formula, case, theory, remark, result
gaseous i-C3F7OCH3⁻, "doublet, in loosely held pieces, anion of: heptafluoroisopropyl methyl ether", ωB97X-D3(BJ), -, minimum internuclear distance r_min(C–H) 1.094 Å; minimum internuclear distance r_min(C–O) 1.258 Å; minimum internuclear distance r_min(C–F) 1.345 Å; shortest C-C distance 1.574 Å
*CCCH2O → *CCCHO + *H over Cu(111), -, optB88-vdW//rev-vdW-DF2, not checked against measurements, "energy change of the surface reaction, each species adsorbed on its own 0.25 eV"